First-principles data

DFT-HSE06 run on amorphous TiO2, S on Ti's site (remark: this method missed its lab check; a learned potential made the glass) finished: standard deviation over sites of the vertical charge transition level above the VBM, charge 0 to +1 = 0.23 eV